Simulation summary

bare Al(111), ordered monolayer of the alcohol C18H38O (R-OH → RO* + ½ H2, R = octadecyl), 4.15 molecules per nm², 2 per cell | rev-vdW-DF2 (remark: this kind of calculation missed its lab check; such changes were mostly too negative; a thicker slab binds a little more weakly) | change in work function on coating: -0.82 eV